DFT results

Formula	System	Method	Remark	S 2p3/2 BE (vs. E$_{vac}$ of the adsorbate-free surface, one-point calibration to experiment) [eV]
Cl-terminated Si(100)-(2×1) (one Cl per dimer atom)	S atom (in Cl2S, which has no bond to the surface; bonded to 2 Cl) of reacted SOCl2 (split into Cl2S (with no bond to the surface) and O (on Si)), coverage = 0.85/nm2	HSE06 ΔSCF on r2SCAN+rVV10 geometries	its lab check passed, but had no case like this; other products may be lower; less sure, as electrons probably drifted into a level that the hole pulls down	170.32